Calculated properties

When Mg2 S3 Zn1 (space group Cmc2_1) is calculated with the study of doping limits (r2SCAN+rVV10, against HSE06's band edges), the p-type doping limit above the valence-band top is 0.21 eV and the n-type doping limit below the conduction-band bottom is 0.36 eV. When L21 LuCu2In is calculated with r²SCAN, the calculated band gap is 0.00 eV.